clean Si-Co-Si trilayer-terminated CoSi2(111) with adsorbed F2, coverage 0.91 per nm², reacted: split into 2 × F (on Si), 1 F-F bond opened by rev-vdW-DF2 → shortest bond from adsorbate F to surface Si 1.62 Å
MoF6 adsorbed on bare NiSi(010), in the setting Pnma, whose b is the shortest axis, coverage 0.89 per nm², intact by vdW-DF2 (remark: partly dissociated, with a bond stretched by over 18%; the thin slab distorts; the surface is metastable, as it has a lower form; at best metastable, as a reacted form is lower in r2SCAN+rVV10) → shortest bond from adsorbate F to surface Si 1.72 Å
atomic fluorine adsorbed on the silicon-terminated (111) surface of C54-phase TiSi2 precovered with 17.6 silicon atoms per square nanometer, 1.36 nm² cell by rev-vdW-DF2 (remark: the surface itself rearranges; the layer rearranges into a lower form than its reference; the layer has a lower arrangement that the search missed; the search may have missed a lower arrangement of the layer) → shortest bond from adsorbate F to surface Si 1.63 Å
atomic F adsorbed on Si-terminated tetragonal MoSi2(112) precovered with 7.3 Si per nm², 1.24 nm² cell by rev-vdW-DF2 (remark: the surface itself rearranges; the layer rearranges into a lower form than its reference; the search may have missed a lower arrangement of the layer) → shortest bond from adsorbate F to surface Si 1.63 Å